* Pd$_5$AgSe$_8$ (space group F-43m, #216): DFT (r2SCAN) (remark: metallic, and in good metals electrons carry most of the heat) K/G 5.30, longitudinal sound velocity 3.93 km/s, shear sound velocity 1.53 km/s, mean sound speed 1.73 km/s, θ$_D$ 185 K, glass limit of κ$_{lat}$ 0.50 W m⁻¹ K⁻¹
* Rh$_4$Ca$_2$GeP$_3$ (space group P-4m2, #115): DFT (r2SCAN) (remark: metallic, and in good metals electrons carry most of the heat) K/G 2.67, longitudinal sound velocity 5.73 km/s, shear sound velocity 2.87 km/s, mean sound speed 3.22 km/s, θ$_D$ 377 K, glass limit of κ$_{lat}$ 0.99 W m⁻¹ K⁻¹
* NiTmC$_2$ (space group Amm2, #38): DFT (r2SCAN) (remark: metallic, and in good metals electrons carry most of the heat) K/G 1.61, longitudinal sound velocity 5.99 km/s, shear sound velocity 3.49 km/s, mean sound speed 3.87 km/s, θ$_D$ 510 K, glass limit of κ$_{lat}$ 1.4 W m⁻¹ K⁻¹
* Ti$_5$MnS$_{10}$ (space group P-3m1, #164): r²SCAN+rVV10 K/G 1.40, longitudinal sound velocity 5.01 km/s, shear sound velocity 3.03 km/s, mean sound speed 3.35 km/s, θ$_D$ 377 K, glass limit of κ$_{lat}$ 0.88 W m⁻¹ K⁻¹
* Au$_2$Cu$_3$La (space group P6/mmm, #191): DFT (r2SCAN) (remark: metallic, and in good metals electrons carry most of the heat) K/G 3.33, longitudinal sound velocity 3.81 km/s, shear sound velocity 1.77 km/s, mean sound speed 1.99 km/s, θ$_D$ 226 K, glass limit of κ$_{lat}$ 0.60 W m⁻¹ K⁻¹
* TaZrHf$_2$N (space group P4/mmm, #123): DFT (r2SCAN) (remark: metallic, and in good metals electrons carry most of the heat) K/G 1.75, longitudinal sound velocity 5.01 km/s, shear sound velocity 2.85 km/s, mean sound speed 3.17 km/s, θ$_D$ 362 K, glass limit of κ$_{lat}$ 0.88 W m⁻¹ K⁻¹
* AuAgHf$_2$ (space group P4mm, #99): DFT (r2SCAN) (remark: metallic, and in good metals electrons carry most of the heat) K/G 2.28, longitudinal sound velocity 3.95 km/s, shear sound velocity 2.08 km/s, mean sound speed 2.32 km/s, θ$_D$ 258 K, glass limit of κ$_{lat}$ 0.63 W m⁻¹ K⁻¹
* Al$_5$PtPdSr (space group Imm2, #44): DFT (r2SCAN) (remark: metallic, and in good metals electrons carry most of the heat) K/G 1.69, longitudinal sound velocity 5.17 km/s, shear sound velocity 2.98 km/s, mean sound speed 3.30 km/s, θ$_D$ 369 K, glass limit of κ$_{lat}$ 0.87 W m⁻¹ K⁻¹